Task: estimate the DFT-PBE result for a 2D sheet of ordered W₀.₅Mo₀.₅Te₁.₅S₀.₅.
Answer: mixing enthalpy ΔH_mix with respect to WMoTe₄ and WMoS₄ in the same 2D structure -18.40 meV atom⁻¹

Q: What does DFT-PBEsol give for a sheet of WMoTeS3?
A: The mixing enthalpy ΔH_mix with respect to WMoTe₄ and WMoS₄ in the same 2D structure is -39.09 meV atom⁻¹.